First-principles data

Q: What does r2SCAN+rVV10 give for the iron interstitial (Fe_{i}) in wurtzite CdSe (P63mc)?
A: The d_min(Fe–Se), q = +2 is 2.41 Å and the d_min(Fe–Se), q = +1 is 2.44 Å.